DFT results

rigid-ion Morse (force field) predicts that thortveitite (Sc2Si2O7) in C2/m (-3% biaxial strain in the (001) plane, other dimensions held) has an energy relative to the unstrained cell of 27.37 meV/atom and a mean in-plane stress, positive in tension of -13.58 GPa.